Calculated properties

Within r²SCAN, HfZrPdZn (P4mm) is found to have an electronic DOS at the Fermi energy of 0.70 per eV per atom.

Within r²SCAN, Y4NS3 (I4/mmm) is found to have a bare plasma frequency ωpl of 5.17 eV, a square root of the mean-square Fermi velocity of 7.66 ×10⁵ m/s, a λ × ρ0 of 14.7 ×10⁻¹⁶ Ω m², a min. plasma freq. of 3.92 eV, a largest principal plasma frequency of 5.69 eV and a resistivity–mean free path product along the best axis of 12.4 ×10⁻¹⁶ Ω m².